Simulation summary

At the PBEsol level, tetragonal CuRh₃ [I4/mmm] shows a minimum optical phonon frequency ω_min at the Γ point (imaginary modes negative) of 179.4 1/cm, a phonon-limited in-plane resistivity ρab at 300 K of 9.649 micro-ohm cm, a c-axis electron-phonon resistivity at 300 K of 26.53 micro-ohm cm, an electron-phonon mass enhancement parameter λ of 0.353 and an electron mean free path (EMFP) at 300 K of 6.035 nm.

According to r2SCAN, monoclinic BaNaAuF₆ [C2] has an E_form of -2.5 eV atom⁻¹.